Computed values

RPBE gives As in fcc Cu: grain-boundary diffusion, Σ9 (221)[1-10] symmetric tilt (remark: the same calculation in r2SCAN missed its lab check) an energy of substitutional As relative to the lowest-energy As configuration there of 0.00 eV, an energy difference between the substitutional As–vacancy pair on Cu sites and the most stable state of As there of 0.40 eV and a ΔE of the As interstitial or interstitialcy vs. the most stable As configuration there of 0.83 eV.